DFT results

the gas-phase abstraction Rh(MeCp)(chd) + OH → Rh(cyclo[CH2CHCHCHCHCH])(MeCp) + H2O (chd: 1,3-cyclohexadiene) was studied in transition-state theory with Eckart tunneling on r²SCAN-D4//ωB97X-D3(BJ) (remark: not checked against measurements; in ωB97M-V at 300 °C it's limited by collisions, so only an upper bound; part of the path wasn't followed, so the barrier may be higher; overstated, as the saddle lies below the reactants), where its log10 of the rate constant in cm³ molecule⁻¹ s⁻¹ (100 °C, high-pressure limit) equals -9.3, its log10 of the rate constant in cm³ molecule⁻¹ s⁻¹ (200 °C, high-pressure limit) equals -9.2, its log10 of the rate constant in cm³ molecule⁻¹ s⁻¹ (300 °C, high-pressure limit) equals -9.2 and its log10 of the rate constant in cm³ molecule⁻¹ s⁻¹ (400 °C, high-pressure limit) equals -9.1.
Within DD-PBE0 on HSE06 geometries, the O-Sc pair (O_C–Sc_Si) in 4H-silicon carbide (4H polytype, charge 0, spin 1/2, on the hexagonal site of C and the quasi-cubic site of Si, about C1 symmetry, nucleus: Si with 4 C at 1.87 to 1.89 Å, 2.93 Å from the atom with the most spin) is found to have a net spin on the atom (in its Voronoi cell) of 0.028 electrons.
Within DD-r²SCAN, Mn on Ga's site next to S on N's site in wurtzite GaN (space group P63mc) (in its lowest form at each charge) (remark: the pair may not be bound; not checked against measurements) is found to have a transition level above valence band (+2/+1) of 0.51 eV, a pressure coefficient of the transition level's height above the valence band (+2/+1) of 10 meV/GPa and a pressure coefficient of the transition level's depth below the conduction band (+2/+1) of 28 meV/GPa.
F on N's site with added H near the interface of SiO2 on the polar faces of GaN (3.2 Å into the GaN from its (0001) gallium-face interface with SiO2 (interface 1)) was studied in HSE06 hybrid DFT (remark: one site in one model; not checked against measurements), where its binding energy (positive if bound) relative to a free H atom (Fermi level at mid-gap of GaN) equals 1.60 eV and its binding energy (positive if bound) relative to a free H atom (Fermi level at the CBM of GaN) equals 1.82 eV.